DFT results

compound	case	method	remark	energy to add one N relative to N2 at 0 K, uncorrected [eV]
a shorted capacitor of wurtzite Al0.67Sc0.33N (0001) between Pt(111) electrodes	8 cation planes thick, ordered alloy with zigzag chains of the rarer cation, fcc Pt strained to fit the film, abrupt single-domain model, polarized from bottom to top, with one added N atom in the layer of cation plane 2 from the bottom, one per 55 Å², neutral cell	PBEsol on r²SCAN+rVV10 geometries	not checked against measurements	2.46